HSE06 on r2SCAN geometries predicts that an O atom (bonded to 2 In and 1 Ga; 3.04 Å from the defect) at interstitial H (charge +1; as a hydroxyl; nearest metals In at 2.6 Å, In at 2.7 Å, In at 2.8 Å, Ga at 2.8 Å and Zn at 2.9 Å) in amorphous InGaZnO4 (cooled at 270 K/ps) (remark: such values missed their lab check; a learned potential made the glass; includes a lasting rearrangement of the glass) has an electric quadrupole coupling constant C_Q of the O-17 nucleus of 5.29 MHz.